BEEF-vdW run on Cu2Ag2Ba2Se3S in Cm (remark: doubtful: the cell and its end members may not have kept one structure) finished: energy of mixing from BaAgCuSe2 and BaAgCuS2 in the Cmme structure = 1.170 meV/atom
DFT-HSE06 run on BaAgCuSeS in C2/m (remark: doubtful: the cell and its end members may not have kept one structure) finished: energy of mixing from BaAgCuSe2 and BaAgCuS2 in the Cmme structure = 7.353 meV/atom